Simulation summary

When Ruddlesden-Popper Sr4Ti3O10 with 2 La for Sr and 2 Sc for Ti in 2 formula units (lowest arrangement found, stress-free, space group P1, the ideal Ruddlesden-Popper cell's axes a ≤ b) is calculated with PBEsol (remark: not checked against measurements; the Ruddlesden-Popper cell can't hold tilts that may lower it; the cell is polar, so this may be a frozen ferroelectric's response; includes local shifts around the defects), the point-charge polarization with formal ionic charges is 1.6 μC cm⁻².

When diffusion of ruthenium along the Σ3 (112)[1-10] symmetrical tilt grain boundary in face-centered cubic rhodium is calculated with RPBE (remark: the same calculation in r2SCAN missed its lab check), the relative stability of substitutional Ru (energy above the lowest-energy Ru state there) is 0.00 eV, the energy of the Ru–vacancy complex on Rh sites above the most stable Ru configuration there is 1.40 eV and the relative stability of the Ru interstitial/interstitialcy (energy above the lowest-energy Ru state there) is 2.34 eV.

We ran PBEsol on the (001) surface of FePd in P4/mmm (L10 structure, 18.6 Å slab, relaxed in the 1×1 cell, cut between atomic planes 1.86 Å apart, with Fe outermost on one side and Pd on the other, on the side cut with Fe outermost, for the outermost Fe atom) and found that its outward relaxation relative to the bulk-terminated position is -0.03 Å, its in-plane displacement from the bulk position is 0.00 Å, its Bader charge is 0.25 e, its shortest Fe-Pd interatomic distance is 2.621 Å and its atomic magnetic moment is 2.96 Bohr magnetons.

When a C atom (bonded to 3 H and N; one of 8 alike) of intact adsorbed Ta(NMe2)5 on clean C54-TiSi2(001) slab (coverage 0.64 per nm²) is calculated with PBEsol ΔSCF on r2SCAN+rVV10 geometries (remark: its lab check passed, but had no case like this; the thin slab distorts; the surface is metastable, as it has a lower form; at best metastable, as a reacted form is lower; the hole is probably overscreened in this small cell), the C 1s binding energy (referenced to the Fermi level, calibrated to one measured line) is 285.70 eV.

When CH3NH* → CH2NH* + H*, Al/Cu-terminated θ-CuAl2(101) is calculated with RPBE//rev-vdW-DF2 (remark: not checked against measurements), the ΔE_rxn (species adsorbed separately) is 0.71 eV.

We ran RPBE//rev-vdW-DF2 on Mo((CH3)3CN)2(N(CH3)2)2 adsorbed on Si-terminated tetragonal MoSi2(112) precovered with 3.6 I per nm² (1.65 nm² cell) (remark: the same calculation in rev-vdW-DF2 missed its lab check on clean surfaces) and found that its E_ads (negative if bound) is 1.27 eV.

When a N-for-O substitution neighboring a Hf-for-La substitution in A-La2O3 (in its lowest form at each charge) is calculated with HSE06 (remark: its two charges lie on unlike sites or axes; not checked against measurements), the E(0/-) - E_VBM is 4.93 eV, the pressure coefficient of the (0/-1) charge transition level with respect to the valence band edge is 5 meV/GPa and the pressure dependence of the (0/-1) level depth below E_C, d(E_C − E_T)/dP is 0 meV/GPa.

We ran r2SCAN on the recoil ejection of O from the surface of rearranged form of fluorinated wurtzite ZnO(10-10), with F (kick along the outward normal to the O atom, which has 3 O-Zn bonds to the surface and lies 1.73 Å below the highest atom, 1.34 nm² cell at 0 K) (remark: not checked against measurements) and found that its unrelaxed removal energy of neutral O (all atoms fixed) is 6.69 eV.

When an I-for-C substitution in 3C-SiC in F-43m (charge +1, no free-carrier scattering, 1e20 defects/cm³, 300 K, relaxation-time approximation) is calculated with PBEsol (partly with r2SCAN force constants) + T-matrix and Boltzmann transport (remark: the same calculation in r2SCAN missed its lab check on dopants that give free carriers; the defect's scattering is probably a little low; may not be converged in the phonon mesh; from a small supercell, whose images affect the defect strongly), the ν at 50% cumulative κ_L is 4.8 THz and the cutoff phonon mean free path for 50% accumulation of κ_lat is 130 nm.

We ran r2SCAN+rVV10 on a surface Si atom (bonded to 3 Si, and to Mo of the adsorbate; 1.2 Å below the adsorbate-free surface's top heavy atom) beside reacted MoO2Cl2 (split into ClMoO2 (on Si) and Cl (on Si)) on bare Si(111), with adatoms and rest atoms (2×2) (coverage 0.65 per nm²) (remark: the real surface's full reconstruction is left out; other products may be lower) and found that its min. Si-Si bond distance is 2.37 Å, its longest Si–Si bond is 2.39 Å and its interatomic distance of the Si-Mo bond (substrate to adsorbate) is 2.47 Å.

We ran r2SCAN on a Zn atom (bonded to 4 O; 2.77 Å from the defect) at an O vacancy (charge 0; the missing O was bonded to 1 Ga and 2 Zn; nearest metals Zn at 1.6 Å, Zn at 1.6 Å, Ga at 2.4 Å, Zn at 2.7 Å and Zn at 2.8 Å) in non-crystalline Ga-Zn oxide of metal composition Ga:Zn = 1:5 (remark: not checked against measurements; a learned potential made the glass; with the core hole its sign may differ) and found that its Zn 1s XPS binding energy shift (initial-state approximation) referenced to the mean of all Zn sites in the defect-free film is 0.03 eV and its initial-state contribution to the Zn 1s binding energy shift, referenced to the same atom with no defect present is 0.12 eV.

When the bound Ar–vacancy pair, with the vacancy on the Si site, in orthorhombic ZrSi2 in Cmcm (the lowest of the inequivalent Si sites, Ar next to 12 Si and 4 Zr) is calculated with r2SCAN, the Bader charge on Ar is -0.19 e and the V_Bader(Ar) is 16.9 Å^3.

We ran ωB97X-D3(BJ) on gaseous MoCl4F2 and found that its molecular dipole moment is 0.00 D.

We ran r2SCAN on vacancy-assisted Nb migration in orthorhombic Ni2Si in Pnma (on Ni's site, paired with a vacancy of Ni, axes b < a < c) (remark: not checked against measurements; activation energies built on it missed their lab check) and found that its migration energy along [010] is 1.85 eV, its upper-bound activation energy for migration in three dimensions is 2.13 eV and its E_saddle,max (solute hops) − E_min (solute–vacancy pair) is 1.28 eV.

We ran PBEsol on the band of the antisymmetric stretch of H bonded to Mo and Si (mixed with the symmetric stretch of H bonded to Mo and Si; 2 modes per cell) at the reacting site before the step Cl* + SiH3* → SiH3Cl (earlier: SiH3Cl dissociates at its bond to Cl) on bare Mo(110) (1.1 nm² cell) (remark: not checked against measurements) and found that its integrated IR absorption intensity per cell, polarised along the surface normal is 0.8 km/mol.

We ran r2SCAN+rVV10 on a shorted MIM capacitor with a wurtzite AlN(0001) dielectric and Pt(111) electrodes (8 cation planes thick, fcc Pt strained to fit the film, abrupt single-domain model, with 1/3 N added for each outermost cation at its top interface, polarized toward the top interface) (remark: not checked against measurements; an electrode reconstructed) and found that its polarization along the film normal for the mid-film geometry at zero electric field, with respect to the layered hexagonal structure is 133.8 μC cm⁻², its electric displacement field at the center of the film is 132.7 μC cm⁻² and its perpendicular strain ε_⊥ at the centre of the film, measured from bulk with the same in-plane lattice is -0.1 %.

When Si on As's site next to a vacancy of Ga in zinc-blende GaAs in F-43m (charge -1, spin 1/2, about Cs symmetry, nucleus: As with 4 Ga at 2.45 to 2.47 Å, 3.99 Å from the atom with the most spin, mean of 2 alike) is calculated with r2SCAN on HSE06 geometries (remark: this charge is never the stable one), the ⁷⁵As NQCC is 15.8 MHz and the spin-up minus spin-down electron count in the atom's Voronoi cell is 0.044 electrons.

When the reaction AlMe3 → AlMe2* + Me* (dissociative adsorption) on bare rutile TiO2(110) (1.15 nm² cell) is calculated with r2SCAN+rVV10 (remark: not checked against measurements; other bonds change too; sensitive to the slab's thickness), the E_rxn (product vs. separated reactants) is -1.84 eV.

When vacancy-assisted Ta migration in orthorhombic Mo2C in Pbcn (on Mo's site, paired with a vacancy of Mo, axes a < c < b) is calculated with RPBE on r2SCAN geometries (remark: the same calculation in r2SCAN missed its lab check), the activation energy of diffusion at a fixed vacancy concentration is 2.58 eV.

We ran HISS on a C dangling bond with three Si neighbors and an added H atom near the polar 4H-SiC/SiO2 interface in model 4 (0.9 Å into the 4H-SiC from interface 2, the C face, (000-1), of 4H-SiC against SiO2) (remark: one site in one model; a lower structure may be missing; the same calculation in HSE06 missed its lab check) and found that its reaction energy ΔE for passivation with H2 molecules as the atom reservoir (ΔE < 0 if exothermic, E_F at midgap in 4H-SiC) is -2.14 eV.

We ran HSE06 on a vacant O site neighboring a Sr-for-Hf substitution in monoclinic HfO2 in P21/c (charge +1, spin 1/2, on the O site with 3 Hf at a mean 2.08 Å, about C1 symmetry, nucleus: O with 2 Hf at 2.06 to 2.21 Å and 1 Sr at 2.34 Å, with the most spin) (remark: this charge is never the stable one) and found that its ¹⁷O principal hyperfine coupling constant (smallest in magnitude) is 52.2 MHz, its principal component of A(¹⁷O) with the second-largest magnitude is 52.4 MHz, its principal component of A(¹⁷O) with the largest absolute value is -273 MHz and its core contribution to the ¹⁷O Fermi contact term is 92.0 MHz.

We ran HSE06 on V_Si + 2 H near the Si2N2O/Si(001) interface (3.5 Å into the Si from interface 1) (remark: one site in one model) and found that its total spin magnetic moment (q = +2) is 0.00 Bohr magnetons.

We ran r2SCAN on an In atom (bonded to 5 O; to 6 O without the defect; 2.95 Å from the defect) at interstitial H (charge -1; as a hydroxyl; nearest metals Zn at 2.5 Å, Zn at 2.6 Å, Ga at 2.7 Å, In at 2.9 Å and Zn at 3.0 Å) in amorphous indium gallium zinc oxide with an atomic ratio of In:Ga:Zn = 1:1:2 (remark: not checked against measurements; a learned potential made the glass; metals trap two of the electrons, and in HSE06 such forms are almost never as stable as charge +1; includes a lasting rearrangement of the glass; without the cell's charged background, about 0.2 eV higher per unit of positive charge; with the core hole its sign may differ) and found that its In 1s XPS binding energy shift (initial-state approximation) referenced to the mean of all In sites in the defect-free film is 0.48 eV and its initial-state contribution to the In 1s binding energy shift, referenced to the same atom with no defect present is 0.40 eV.

When F on O's site next to Y on Hf's site in HfSiO4 in I41/amd (charge -1, spin 1/2, about Cs symmetry, nucleus: O with 1 Si at 1.64 Å and 2 Hf at 2.08 to 2.28 Å, 1.64 Å from the atom with the most spin, mean of 2 alike) is calculated with HSE06 (remark: this charge is never the stable one), the ¹⁷O hyperfine coupling (A_xx + A_yy + A_zz)/3 is -57.6 MHz, the axial component of the ¹⁷O hyperfine tensor, (A∥ − A_iso)/2 is -8.56 MHz, the ¹⁷O NQCC is 3.12 MHz, the quadrupole asymmetry parameter is 0.83, the spin-up minus spin-down electron count in the atom's Voronoi cell is 0.061 electrons and the integrated s spin density inside the atomic PAW sphere is 0.006 electrons.

We ran HSE06 on an O atom (bonded to 1 H at 0.97 Å and 1 Si at 1.61 Å with an angle of 117°; 3.5 Å from the defect's centre; 4.0 Å into the amorphous SiO2 from the interface) at a Si dangling bond (backed by three O) with added S (charge 0; spin moment 1 μB; 2.9 Å into the amorphous SiO2 from the interface) in a stack of SiO2 on (001) silicon (remark: one small model of the interface) and found that its O IAO charge (ground state) is -0.85 e.

We ran r2SCAN molecular dynamics on one impact of a neutral 25 eV Xe atom on amorphous SiO2 with fluorine, reconstructed (incident along the normal, on a line that passes 0.56 Å from F 1.4 Å below the top and 0.92 Å from Si 2.3 Å below the top, slab at 0 K, at the moment of the greatest force on the projectile) (remark: the total energy wasn't well conserved; one trajectory, not a mean; a learned potential made the glass) and found that its projectile kinetic energy E_k is 18.23 eV.

We ran LC-ωPBE-D3(BJ)/SMD//B3LYP-D4 on the AlCl2(H2O)-AsH2 + H2O2 reaction in water (Al–As bond oxidation, cluster model of AlAs) (3 further explicit waters, etchant at 1 mol/L, an alternative to the lowest path found, multistep oxidation) (remark: this method missed its lab check; the metal has fewer neighbors than in many solids, so may react far more easily than its film; the metal may hold too few waters; ωB97M-V's barriers on metals are below measured ones) and found that its overall free-energy barrier ΔG‡ (25 °C, largest climb from the reactants or any earlier minimum) is 68.6 kJ/mol.

When the carbon-depositing step CHC* → CH* + C* on aluminum-terminated NiAl(100) is calculated with r2SCAN+rVV10//rev-vdW-DF2 (remark: the same calculation in rev-vdW-DF2 missed its lab check), the intrinsic activation energy of the surface step, from the adsorbed reactant is 1.56 eV.

We ran r2SCAN on vacancy-assisted Fe migration in cubic ZrC in Fm-3m (on C's site, paired with a vacancy of C) (remark: this method missed its lab check) and found that its activation energy of diffusion at a fixed vacancy concentration is 2.21 eV.

When a C atom (in C3H12HfN3; bonded to 3 H and N) of the adsorbed product of the step N-Hf(NH2)(NEtMe)2* + NH3 → N-Hf(NH2)2(NEtMe)* + HNEtMe (earlier: Hf(NEtMe)4 binds at N-H and loses NEtMe as HNEtMe, then NH3 replaces the grafted group's NEtMe with NH2, releasing HNEtMe) on (0001)-oriented β-Si3N4 with surface concentrations of 6.0 × 10¹⁴ NH2/cm² and 6.0 × 10¹⁴ NH/cm² (coverage 0.67 per nm²) is calculated with HSE06 ΔSCF on r2SCAN+rVV10 geometries (remark: not checked against measurements; the product may have lower forms), the core-level shift of C 1s, referenced to C bonded to 3 H and N in isolated Hf(NEtMe)4, mean of 4 such atoms is -1.34 eV.

When a Re-for-Mo substitution neighboring a C-for-S substitution in 2H-MoS2 in P63/mmc (2H polytype, at the measured lattice, charge 0, Cs symmetry) is calculated with RPBE, the C-Re bond distance at the defect site is 2.027 Å.

When the reaction Mg (adatom) + Ga (top layer) → Mg (top layer) + Ga (adatom) (an adatom's exchange into the top layer) on clean GaP(110) (1.25 nm² cell) is calculated with HSE06-D3(BJ)//r2SCAN+rVV10 (remark: not checked against measurements), the energy of the products relative to the reactants is 0.05 eV.